AlF7Na2Zn [Imma, orthorhombic], conduction electrons
functional: HSE06 + spin-orbit coupling
S at carrier concentration 1e+18 cm⁻³ and T = 900 K: -559 uV/K
S at carrier concentration 1e+19 cm⁻³ and T = 900 K: -362 uV/K
S at carrier concentration 1e+20 cm⁻³ and T = 900 K: -176 uV/K

Al2Te5 [C2/m], holes
functional: HSE06 + spin-orbit coupling
S at carrier concentration 1e+18 cm⁻³ and T = 900 K: 692 uV/K
S at carrier concentration 1e+19 cm⁻³ and T = 900 K: 495 uV/K
S at carrier concentration 1e+20 cm⁻³ and T = 900 K: 301 uV/K
S at carrier concentration 1e+21 cm⁻³ and T = 900 K: 124 uV/K

Re4Si7 [Cm, monoclinic], conduction electrons
functional: HSE06 + spin-orbit coupling
S at carrier concentration 1e+18 cm⁻³ and T = 900 K: 0 uV/K
S at carrier concentration 1e+19 cm⁻³ and T = 900 K: -85 uV/K
S at carrier concentration 1e+20 cm⁻³ and T = 900 K: -221 uV/K
S at carrier concentration 1e+21 cm⁻³ and T = 900 K: -94 uV/K

α-Hg2MoO4 [C2/c, monoclinic], conduction electrons
functional: r2SCAN + spin-orbit coupling
S at carrier concentration 1e+18 cm⁻³ and T = 900 K: -724 uV/K
S at carrier concentration 1e+19 cm⁻³ and T = 900 K: -526 uV/K
S at carrier concentration 1e+20 cm⁻³ and T = 900 K: -329 uV/K
S at carrier concentration 1e+21 cm⁻³ and T = 900 K: -146 uV/K

behoite (BeH2O2), mobile holes (h⁺)
functional: r2SCAN + spin-orbit coupling
S at carrier concentration 1e+18 cm⁻³ and T = 900 K: 906 uV/K
S at carrier concentration 1e+19 cm⁻³ and T = 900 K: 708 uV/K
S at carrier concentration 1e+20 cm⁻³ and T = 900 K: 510 uV/K
S at carrier concentration 1e+21 cm⁻³ and T = 900 K: 314 uV/K

AlTe [P63/mmc], holes
functional: HSE06 + spin-orbit coupling
S at carrier concentration 1e+18 cm⁻³ and T = 900 K: 552 uV/K
S at carrier concentration 1e+19 cm⁻³ and T = 900 K: 355 uV/K
S at carrier concentration 1e+20 cm⁻³ and T = 900 K: 166 uV/K

O6ScY3 [R-3, rhombohedral], mobile holes (h⁺)
functional: r2SCAN + spin-orbit coupling
remark: The holes are so heavy that they may hop rather than move in bands, which the calculation assumes
S at carrier concentration 1e+18 cm⁻³ and T = 900 K: 879 uV/K
S at carrier concentration 1e+19 cm⁻³ and T = 900 K: 681 uV/K
S at carrier concentration 1e+20 cm⁻³ and T = 900 K: 482 uV/K
S at carrier concentration 1e+21 cm⁻³ and T = 900 K: 284 uV/K

B2Ir5Sc2Si [P4/mbm, tetragonal], conduction electrons
functional: HSE06 + spin-orbit coupling
S at carrier concentration 1e+18 cm⁻³ and T = 900 K: -44 uV/K
S at carrier concentration 1e+19 cm⁻³ and T = 900 K: -44 uV/K
S at carrier concentration 1e+20 cm⁻³ and T = 900 K: -43 uV/K
S at carrier concentration 1e+21 cm⁻³ and T = 900 K: -37 uV/K